DFT results

CoSi2/Si(001) contact with a half-occupied Co interface layer and As dopant atoms on interfacial Si sites, 1.69×10¹⁴ atoms/cm² / DFT (r2SCAN) (remark: a nearly equal site gives another shift; an idealized interface; this method failed its lab check) / shift of the electron barrier (doped less clean): -0.24 eV
Zn in place of Ga at the interface of Pt(001) on GaAs(001), 0.78×10¹⁴ per cm² / DFT (r2SCAN) (remark: an idealized interface; this method failed its lab check on Si and Ge) / shift of the electron barrier (doped less clean): 0.17 eV
P in place of As at the interface of TiN(001) on In0.5Ga0.5As(001), 1.44×10¹⁴ per cm² / DFT (r2SCAN) (remark: the Fermi level reaches a band edge; an idealized interface; this method failed its lab check on Si and Ge) / shift of the electron barrier (doped less clean): 0.01 eV
Si substituting for Ga at the Al(001)/GaAs(001) interface, As-terminated, 1.56×10¹⁴ atoms/cm² / hybrid DFT (HSE06) (remark: an idealized interface; the same calculation in r2SCAN failed its lab check on Si and Ge) / shift of the electron barrier (doped less clean): -0.56 eV
phosphorus impurity on the Si site at the C49 TiSi2(010)/Si(001) interface, 0.84×10¹⁴ atoms/cm² / DFT (r2SCAN) (remark: an idealized interface; this method failed its lab check) / shift of the electron barrier (doped less clean): 0.05 eV
H as an interstitial at the interface of Pt(110) on β-Ga2O3(100), 1.89×10¹⁴ per cm² / DFT (r2SCAN) (remark: a lone dopant may differ; an idealized interface; this method failed its lab check on Si and Ge) / shift of the electron barrier (doped less clean): -0.30 eV
Se impurity on the N site at the Pt(311)/GaN(10-10) interface, 2.02×10¹⁴ atoms/cm² / hybrid DFT (HSE06) (remark: a lone dopant may differ; an idealized interface; the same calculation in r2SCAN failed its lab check on Si and Ge) / shift of the electron barrier (doped less clean): -0.63 eV
Zr substituting for Pt at the PtSi(001)/Si(001) interface, 0.84×10¹⁴ atoms/cm² / DFT (r2SCAN) (remark: the Fermi level reaches a band edge; an idealized interface; this method failed its lab check) / shift of the electron barrier (doped less clean): -0.09 eV